iridium (space group Fm-3m), pulled along [111] under a steady isostatic pressure of 8 GPa, otherwise free to deform, stress and strain zeroed after pressurization
functional: r²SCAN
length of the most stretched Ir–Ir bond at 0% tensile strain: 2.700 angstrom
length of the most stretched Ir–Ir bond at 1% tensile strain: 2.716 angstrom
length of the most stretched Ir–Ir bond at 2.5% tensile strain: 2.741 angstrom
length of the most stretched Ir–Ir bond at 5% tensile strain: 2.783 angstrom
length of the most stretched Ir–Ir bond at 7.5% tensile strain: 2.826 angstrom